First-principles data

formula	theory	remark	density [g/cm³]	Young's modulus [GPa]	mean coordination of the cations	mean bond length [Å]	formation energy [eV/atom]
amorphous Ta71Zn29 oxide	r²SCAN+rVV10	a learned potential made the glass	7.443	103	5.32	1.973	-2.76
melt-quenched amorphous Al-Ti-La-O (cation ratio Al:Ti:La = 55:29:16)	r²SCAN+rVV10	a learned potential made the glass	3.986	113	5.19	2.008	-3.35
melt-quenched amorphous Y₂₆.₂Sc₈.₇Zr₃.₇Hf₂.₉O₄₃.₈N₁₄.₆	r²SCAN+rVV10	a learned potential made the glass	5.208	114	5.76	2.241	-3.22
melt-quenched amorphous In-Zn-W-Ga-O (cation ratio In:Zn:W:Ga = 47:27:16:10)	r²SCAN+rVV10	a learned potential made the glass	6.557	86.2	5.16	2.045	-1.88